Formula	Case	Theory	Remark	dTS(O-H), breaking bond [angstrom]	ν‡ (magnitude of the imaginary frequency, fixed slab) [cm⁻¹]	net atomic Bader charges summed over the adsorbate in the transition state [e]	Zero-point energy contribution to the forward activation barrier [eV]
CH3CH(CH3)OH(ads) → CH3CH(CH3)O(ads) + H(ads) on MeCp-covered Ru(0001) (1.9 MeCp/nm²)	slab area 1.59 × 10⁻¹⁴ cm² per cell	rev-vdW-DF2	-	1.41	1082	-0.40	-0.23
loss of one H atom from adsorbed HCOOH to the Mo(110) surface, leaving HCOO* and H*, at a CO precoverage of 7.1 per nm²	slab area 1.12 × 10⁻¹⁴ cm² per cell	rev-vdW-DF2	the layer rearranges into a higher form than its reference, and a lower one may exist	1.29	1360	-1.01	-0.18